Computed values

an O vacancy with added 2 H near the interface of orthorhombic HfO2(100) on amorphous SiO2 (0.7 Å into the orthorhombic HfO2 from interface 1) was studied in HSE06 hybrid DFT (remark: one site in one model; the passivant doesn't stay bonded at the defect; its depth differs with its charge; this method missed its lab check), where its transition level above valence band of orthorhombic HfO2 (+4/+2) equals 2.50 eV.